Simulation summary

At the r2SCAN+rVV10 on r2SCAN geometries level, an extra Ru atom in amorphous Zn2SiO4 (mean over cells' lowest sites) (remark: not checked against measurements; a learned potential made the glass; charge or spin leaves the guest in some cells; inside a band) shows a charge-state transition level (0/-1) referenced to the VBM of 3.07 eV.
At the DD-r2SCAN level, S_Si in 4H-carborundum (on the quasi-cubic site of Si, net spin 0 μB at charge +2 and 1 μB at charge +1) (remark: the same atoms are lower as another defect) shows a charge-state transition level (+2/+1) referenced to the VBM of 2.11 eV and a charge-state transition level (+2/+1) under the CBM of 1.39 eV.
According to G0W0@r2SCAN + r2SCAN relaxation energies, H_N in orthorhombic disilicon dinitride oxide (Cmc21, orthorhombic) (remark: the host's gap may be too narrow; the carriers probably lie mostly on the host's atoms; not converged with the cell's size; not checked against measurements) has a charge-state transition level (+2/0) referenced to the VBM of 2.36 eV and a charge-state transition level (0/-2) referenced to the VBM of 5.60 eV.
At the dielectric-dependent range-separated hybrid r2SCAN level, an adatom of Se on the Se face on free-standing monolayer WSSe (Janus 2H) (remark: such values missed their lab check) shows a charge-state transition level (0/-1) referenced to the VBM of 2.52 eV, a charge-state transition level (0/-1) under the CBM of 0.24 eV and a vacuum-referenced (0/-1) charge transition level of -3.59 eV.
According to HSE06 hybrid DFT, H_i in beta-trisilicon tetranitride (net spin 0 μB at charge +1 and 1 μB at charge 0, in a metastable form at charge +1) (remark: one charge is never the lowest (negative U)) has a charge-state transition level (+1/0) referenced to the VBM of 3.62 eV and a charge-state transition level (+1/0) under the CBM of 2.15 eV.
According to r2SCAN with HSE06 band edges + a polaron self-interaction correction, interstitial Al in HfZrO4 (Cmmm) (remark: a lower state may be missing; the host's gap may be too narrow; the carriers probably lie mostly on the host's atoms) has a charge-state transition level (+3/+2) referenced to the VBM of 4.45 eV and a charge-state transition level (+3/+2) under the CBM of 0.85 eV.
At the r2SCAN meta-GGA level, Pt_Ga in gallium(III) nitride (in its lowest form at each charge) (remark: not checked against measurements) shows a charge-state transition level (0/-1) referenced to the VBM of 1.91 eV, a d(ET − EV)/dp, 0/-1 level of 2 meV/GPa and a linear pressure coefficient of E_CBM − ε(0/-1) of 34 meV/GPa.
According to DD-PBE0 on r2SCAN geometries, Ni interstitial in a-Al2O3 (mean over cells' lowest sites) (remark: not checked against measurements; a learned potential made the glass) has a charge-state transition level (+1/-1) referenced to the VBM of 5.73 eV.
According to DD-RSH-CAM, Re on Mo's site in 2H-MoTe2 (P63/mmc) (remark: spin-orbit coupling matters here, and is left out; less sure for a partly filled d or f shell) has a charge-state transition level (+1/0) referenced to the VBM of 0.70 eV, a charge-state transition level (+1/0) under the CBM of 0.44 eV, a charge-state transition level (0/-1) referenced to the VBM of 1.00 eV and a charge-state transition level (0/-1) under the CBM of 0.14 eV.
According to HSE06 hybrid DFT, the (Va_O–H_i) defect complex in tetragonal zirconium orthosilicate (I41/amd, tetragonal) (in its lowest form at each charge) (remark: not checked against measurements) has a charge-state transition level (-2/-3) referenced to the VBM of 6.18 eV, a d(ET − EV)/dp, -2/-3 level of 22 meV/GPa and a linear pressure coefficient of E_CBM − ε(-2/-3) of 5 meV/GPa.
According to HSE06 hybrid DFT, the (Zn_Si–H_i) defect complex in elemental silicon (net spin 1 μB at charge 0 and 0 μB at charge -1) has a charge-state transition level (0/-1) referenced to the VBM of 0.27 eV and a charge-state transition level (0/-1) under the CBM of 0.87 eV.
At the rev-vdW-DF2 level, Mo on W's site beside an adatom of H in free-standing monolayer 2H-WSe2 (remark: the same atoms are lower as another defect; such values missed their lab check) shows a charge-state transition level (+1/0) referenced to the VBM of 0.57 eV, a charge-state transition level (+1/0) under the CBM of 1.03 eV, a vacuum-referenced (+1/0) charge transition level of -4.74 eV, a charge-state transition level (0/-1) referenced to the VBM of 1.27 eV, a charge-state transition level (0/-1) under the CBM of 0.33 eV and a vacuum-referenced (0/-1) charge transition level of -4.04 eV.
At the G0W0@r2SCAN + r2SCAN+rVV10 relaxation energies level, H_i in 2H-tungsten disulphide (remark: a charge may not be stable; not converged with the cell's size; not checked against measurements) shows a charge-state transition level (+1/0) referenced to the VBM of 1.02 eV and a charge-state transition level (0/-1) referenced to the VBM of 1.22 eV.
At the HSE06 hybrid DFT level, the (H_i–H_i) defect complex in indium(III) phosphide (in its lowest form at each charge) (remark: the pair may not be bound) shows a charge-state transition level (+2/0) referenced to the VBM of 0.19 eV, a d(ET − EV)/dp, +2/0 level of -75 meV/GPa and a linear pressure coefficient of E_CBM − ε(+2/0) of 163 meV/GPa.
At the HSE06 hybrid DFT level, Ag substitutional at the S site of freestanding single-layer 2H-MoS2 (remark: such values missed their lab check) shows a charge-state transition level (+1/0) referenced to the VBM of 0.83 eV, a charge-state transition level (+1/0) under the CBM of 1.39 eV, a vacuum-referenced (+1/0) charge transition level of -5.54 eV, a charge-state transition level (0/-1) referenced to the VBM of 1.77 eV, a charge-state transition level (0/-1) under the CBM of 0.45 eV and a vacuum-referenced (0/-1) charge transition level of -4.61 eV.
At the HSE06 hybrid DFT level, a-InGaZnO4 (cooled at 3 K/ps) with interstitial O (at a site where it rests at charge 0 as a peroxide ion, with O bonded to Ga at 2.02 Å, In at 2.22 Å, and O bonded to In at 2.16 Å, In at 2.24 Å) (remark: a learned potential made the glass; not checked against measurements, and a related check on crystals missed; one site in one model) shows a charge-state transition level (0/-2) referenced to the VBM of 1.70 eV.
According to G0W0@r2SCAN + r2SCAN relaxation energies, P_F in rhombohedral yttrium oxide fluoride (R-3m, rhombohedral) (remark: a charge may not be stable; the host's gap may be too narrow; not converged with the cell's size; not checked against measurements) has a charge-state transition level (0/-1) referenced to the VBM of 4.56 eV and a charge-state transition level (-1/-2) referenced to the VBM of 4.65 eV.
According to DD-RSH-CAM, H_i in gallium(III) arsenide (remark: spin-orbit coupling matters here, and is left out; this method missed its lab check) has a charge-state transition level (+1/-1) referenced to the VBM of 0.89 eV and a charge-state transition level (+1/-1) under the CBM of 0.68 eV.
At the HSE06 hybrid DFT level, Mn_i in h-boron nitride (remark: a lower state may be missing; less sure for a partly filled d or f shell; the host's gap may be too narrow; this method missed its lab check) shows a charge-state transition level (+2/+1) referenced to the VBM of 1.93 eV, a charge-state transition level (+2/+1) under the CBM of 3.58 eV, a charge-state transition level (+1/0) referenced to the VBM of 3.58 eV and a charge-state transition level (+1/0) under the CBM of 1.93 eV.
At the DD-r2SCAN level, Mn on Al's site in α-Al2O3 (R-3c) (in its lowest form at each charge) (remark: not checked against measurements) shows a charge-state transition level (+1/0) referenced to the VBM of 3.36 eV, a d(ET − EV)/dp, +1/0 level of 17 meV/GPa and a linear pressure coefficient of E_CBM − ε(+1/0) of 33 meV/GPa.
According to r2SCAN meta-GGA, W on Hf's site in monoclinic HfO2 (P21/c) (net spin 2 μB at charge 0 and 3 μB at charge -1) (remark: this method missed its lab check) has a charge-state transition level (0/-1) referenced to the VBM of 4.20 eV and a charge-state transition level (0/-1) under the CBM of 0.38 eV.
At the r2SCAN meta-GGA level, Bi_Si in quartz (silicon dioxide) (P3221, trigonal) (net spin 1 μB at charge 0 and 0 μB at charge -1) (remark: this method missed its lab check) shows a charge-state transition level (0/-1) referenced to the VBM of 2.50 eV and a charge-state transition level (0/-1) under the CBM of 4.11 eV.
At the DD-r2SCAN level, the (C_O–F_O) defect complex in bixbyite indium sesquioxide (Ia-3, cubic) (in its lowest form at each charge) (remark: the pair may not be bound; its two charges lie on unlike sites or axes; not checked against measurements) shows a charge-state transition level (+3/+1) referenced to the VBM of 2.75 eV, a d(ET − EV)/dp, +3/+1 level of -25 meV/GPa and a linear pressure coefficient of E_CBM − ε(+3/+1) of 61 meV/GPa.
According to r2SCAN with HSE06 band edges, interstitial Cu in B-Nb2O5 (C2/c) (remark: a lower state may be missing; less sure for a partly filled d or f shell; the carriers may be the host's own; a charge may not be stable; the host's gap is unsure) has a charge-state transition level (+4/+3) referenced to the VBM of 0.53 eV and a charge-state transition level (+4/+3) under the CBM of 3.53 eV.